First-principles data

Compound & Space group & System & Method & Result \\
\hline
cobalt zinc germanide Co$_2$ZnGe & #123 & (110) surface plane, 10.0 Å thick film & r²SCAN & ⟨d$_{NN}$⟩ 2.390 angstrom; slab thickness d between the centres of the outermost atoms 8.554 angstrom; shortest interatomic contact 2.294 angstrom \\
Sc$_6$Si$_2$C(111) surface & #225 & 10.0 Å thick film & r²SCAN & ⟨d$_{NN}$⟩ 2.372 angstrom; slab thickness d between the centres of the outermost atoms 7.744 angstrom; shortest interatomic contact 2.171 angstrom \\
Fe3Ni7 & C2/m & (110) surface, 13.4 Å film & r²SCAN & ⟨d$_{NN}$⟩ 2.427 angstrom; slab thickness d between the centres of the outermost atoms 12.67 angstrom; shortest interatomic contact 2.374 angstrom \\
SnHfSSe$_3$ & #6 & 2D slab, 3 monolayers & r²SCAN+D3(BJ) & ⟨d$_{NN}$⟩ 2.614 angstrom; vertical height h between the lowest and highest atoms 15.49 angstrom; average interlayer distance d 6.177 angstrom \\
RhSbSe$_4$ & #12 & 2D slab, 3 monolayers & HSE06+D3 & ⟨d$_{NN}$⟩ 2.504 angstrom; vertical height h between the lowest and highest atoms 14.94 angstrom; average interlayer distance d 5.978 angstrom \\
mercury zinc telluride HgZn$_4$Te$_5$ & #119 & (100) surface plane, 8.7 Å thick film & HSE & ⟨d$_{NN}$⟩ 2.633 angstrom; slab thickness d between the centres of the outermost atoms 7.176 angstrom; shortest interatomic contact 2.603 angstrom \\
palladium selenide PdSe & #131 & (101) surface plane, 12.7 Å thick film & r²SCAN & ⟨d$_{NN}$⟩ 2.412 angstrom; slab thickness d between the centres of the outermost atoms 10.88 angstrom; shortest interatomic contact 2.360 angstrom \\
Y$_2$Cu$_2$Ga intermetallic & #15 & (100) surface plane, 9.1 Å thick film & r²SCAN & ⟨d$_{NN}$⟩ 2.605 angstrom; slab thickness d between the centres of the outermost atoms 7.156 angstrom; shortest interatomic contact 2.496 angstrom \\
TiNb$_2$Ru$_3$ intermetallic & #164 & (10-10) surface plane, 7.6 Å thick film & r²SCAN & ⟨d$_{NN}$⟩ 2.547 angstrom; slab thickness d between the centres of the outermost atoms 6.213 angstrom; shortest interatomic contact 2.470 angstrom \\
WIr$_2$Al intermetallic & - & (110) slab, approximately 10 Å thick, with Cu on the outermost Al sites & GGA-PBEsol & ⟨d$_{NN}$⟩ 2.580 angstrom; vertical height h between the lowest and highest atoms 8.297 angstrom; substituent–host nearest-neighbor distance in the film 2.692 angstrom \\
nickel tin selenide Ni$_6$SnSe$_2$ & #107 & (100) surface plane, 3.6 Å thick film & r²SCAN & ⟨d$_{NN}$⟩ 2.346 angstrom; slab thickness d between the centres of the outermost atoms 2.858 angstrom; shortest interatomic contact 2.301 angstrom \\
barium silver gallium germanide BaAg$_2$GaGe & #129 & (100) surface plane, 6.8 Å thick film & r²SCAN & ⟨d$_{NN}$⟩ 2.757 angstrom; slab thickness d between the centres of the outermost atoms 4.846 angstrom; shortest interatomic contact 2.531 angstrom \\